compound & symmetry & system & theory & cleavage energy [J/m2] \\
\hline
Ge$_3$AsP$_2$ & C2/m, No. 12 & sheet, thickness of 2 layers & rVV10 & 0.46 \\
Hf$_2$ZrNbS$_8$ & Pm, No. 6 & sheet, number of layers: 1 & r2SCAN+D3(BJ) & 0.37 \\
WReS$_4$ & Pmmn, No. 59 & sheet, thickness of 2 layers & r2SCAN+rVV10 & 0.42 \\
WMoSe2Te2 & Cm & sheet, 3 layers & r2SCAN+D3(BJ) & 0.45 \\
MgGeF4 & P1 & sheet, 2 layers & rVV10 & 0.44 \\
InSb$_3$S$_6$ & Cmc2$_1$, No. 36 & sheet, number of layers: 1 & rVV10 & 0.51 \\
In3GaSe2S2 & Pm & sheet, 2 layers & r2SCAN+D3(BJ) & 0.26 \\
MnS$_5$F & P1, No. 1 & sheet, number of layers: 1 & rVV10 & 0.38 \\
Zr2TaSe5Te & Cm & sheet, 2 layers & rVV10 & 0.44 \\
ThSe2Cl2 & C2/m & sheet, 1 layer & r2SCAN+D3(BJ) & 0.23 \\
TaMoReS6 & Cm & sheet, 1 layer & BEEF-vdW & 0.25 \\
Zr$_2$SSe$_3$ & Pmn2$_1$, No. 31 & sheet, thickness of 2 layers & HSE06+D3 & 0.24 \\
TeSe$_2$ & C2/m, No. 12 & sheet, thickness of 3 layers & rVV10 & 0.52 \\
Hf$_2$TiS$_5$Se & Cm, No. 8 & sheet, thickness of 2 layers & r2SCAN+D3(BJ) & 0.38 \\
Hf$_2$PSe$_2$ & R$\bar{3}$m, No. 166 & sheet, number of layers: 1 & rVV10 & 0.45 \\
InSbS$_2$Se & P2$_1$/m, No. 11 & sheet, thickness of 2 layers & PET-MAD-S 1.6+D3(BJ) (machine-learned potential) & 0.55 \\